{"formula": "the (60-61) twin boundary in WC-type TaN", "xc": "DFT (r2SCAN)", "remark": "not checked against measurements; a lower structure may exist", "W_sep [J/m²]": 3.89}
{"formula": "hcp Hf (11-26)[1-100] symmetric tilt grain boundary", "xc": "RPBE", "remark": "not checked against measurements; a lower structure may exist", "W_sep [J/m²]": 2.90}